We ran LAK on r2SCAN geometries on an O atom (bonded to 1 In and 2 Ga; 3.69 Å from the defect) at interstitial H (charge -1; as a hydroxyl; nearest metals Ga at 2.6 Å, In at 2.7 Å, Ga at 2.8 Å, Ga at 2.9 Å and Ga at 3.2 Å) in non-crystalline In-Ga oxide of metal composition In:Ga = 1:5 (remark: such values missed their lab check; a learned potential made the glass; metals trap two of the electrons, and in HSE06 such forms are almost never as stable as charge +1; includes a lasting rearrangement of the glass) and found that its ¹⁷O quadrupolar coupling constant C_Q is 5.40 MHz.
We ran PBE0-D3(BJ)//ωB97X-D3(BJ) on the gas-phase dissociative electron attachment e⁻ + Co(vtms)(CO)(NO) → Co(CO)(NO)⁻ + SiMe3(vinyl) (vtms: vinyltrimethylsilane) (remark: not checked against measurements) and found that its thermochemical onset at 0 K is 0.06 eV.
When a Ga atom (bonded to 4 O at 1.83 to 1.86 Å) in non-crystalline Ga-Zn oxide of metal composition Ga:Zn = 5:1 (quenched structure 8, no defects) is calculated with r²SCAN (remark: such values missed their lab check; a learned potential made the glass), the NQCC C_Q for Ga-71 is 10.0 MHz and the quadrupolar asymmetry is 0.14.
We ran r²SCAN on C on O's site next to N on O's site in monoclinic ZrO2 (P21/c) (charge +3, at a 3-fold site of O, C1 symmetry, local vibrational mode: the only one, mainly a stretch of N-C) and found that its mode kinetic energy fraction on the defect C is 0.54 and its mode kinetic energy fraction on the defect N is 0.46.
When an O atom (bonded to 2 In and 1 Zn; 3.40 Å from the defect) at an O vacancy holding one H (charge -1; as H on metal; the missing O was bonded to 2 In and 2 Zn; nearest metals Zn at 1.8 Å, Zn at 1.9 Å, In at 2.4 Å, In at 3.1 Å and Zn at 3.5 Å) in amorphous indium gallium zinc oxide with an atomic ratio of In:Ga:Zn = 2:1:3 is calculated with HSE06 on r2SCAN geometries (remark: such values missed their lab check; a learned potential made the glass; the structure isn't a minimum in HSE06; it may ionize in a larger cell; metals trap two of the electrons, and in HSE06 such forms are almost never as stable as charge +1), the ¹⁷O quadrupolar coupling constant C_Q is 5.65 MHz.
When perovskite KTaO3 ((111) film at +2% biaxial strain, space group Cm, pseudocubic axes a ≤ b ≤ c) is calculated with r2SCAN+rVV10 (remark: not checked against measurements; functionals disagree on how polar it is; the cell is polar, so this may be a frozen ferroelectric's response; the soft mode is very sensitive to the pseudopotentials), the ionic polarization calculated from formal charges is 10.9 μC/cm2.
We ran binary-encounter-Bethe (BEB) theory on G0W0 levels//ωB97X-D3(BJ) on gaseous VOCl2 (name: dichlorooxovanadium) (remark: not checked against measurements) and found that its electron-impact ionisation rate coefficient for Maxwellian electrons at kT = 2 eV is 1.6e-16 m³/s, its electron-impact ionisation rate coefficient for Maxwellian electrons at kT = 3 eV is 1.7e-15 m³/s, its electron-impact ionisation rate coefficient for Maxwellian electrons at kT = 5 eV is 1.3e-14 m³/s and its electron-impact ionisation rate coefficient for Maxwellian electrons at kT = 10 eV is 7.4e-14 m³/s.
We ran rev-vdW-DF2//r2SCAN+rVV10 on the reaction HF(g) → F(surface) + 1/2 H2(g) on Si(111), each top Si atom capped by one F, after adsorption of 1.7 F nm⁻² (cell area 1.15 nm²) (remark: r2SCAN+rVV10 missed its lab check on metals; a rebuilt layer, which a real surface needn't reach) and found that its average reaction energy from zero to this coverage is -0.50 eV.
When the N(O)–Zn(In) center in bixbyite In2O3 (Ia-3, cubic) (lowest-energy configuration for each charge state) is calculated with r²SCAN (remark: the supercell may bias an open shell's anisotropy; not checked against measurements), the lowest principal value of the defect elastic dipole, q = +2, Fermi energy at the valence-band maximum (expansion positive) is 0.9 eV, the intermediate principal value of the elastic dipole tensor (positive = expansive) for charge state +2, Fermi level at the VBM is 5.5 eV and the largest elastic dipole eigenvalue at charge +2, Fermi energy at the valence-band maximum (positive if the lattice expands) is 8.8 eV.
We ran r²SCAN on the K(Mo) defect in MoP (P-6m2, hexagonal) (remark: not checked against measurements) and found that its heat of solution of potassium (references: bulk K and bulk Mo) is 5.31 eV.
When Ca/Hf co-doped rocksalt Al0.67Sc0.33N with 4.17% Ca and 4.17% Hf on the cation sites (zero pressure, one Al28Sc16Hf2Ca2N48 SQS) is calculated with PBEsol (remark: not checked against measurements), the unit-cell parameter a is 4.270 Å.
When the reaction B-O + CH3OH → B-OCH3 + H-O of one molecule with one B-O bond in BPSG dielectric containing three boron and two phosphorus atoms per 14 silicon atoms (represented by Si28B6P4O75) (one site chosen for a low-lying TS, bond length 1.38 Å, attacked B neighbors: 3 O, leaving O neighbors: 1 B + 1 Si, B–O–Si angle: 127°) is calculated with r2SCAN+rVV10 (remark: this method missed its lab check on reaction energies; the glass is a bond-switching model), the reaction Gibbs energy at 25 °C and 1 bar partial pressure of each gas is -0.13 eV, the reaction Gibbs energy at 400 °C and 1 bar partial pressure of each gas is 0.49 eV and the reaction Gibbs energy at 900 °C and 1 bar partial pressure of each gas is 1.27 eV.